Simulation summary

Within r²SCAN, K₆B₂SbAsP₂ (P1) is found to have a mean nearest-neighbour (NN) separation for antimony of 2.100 Å.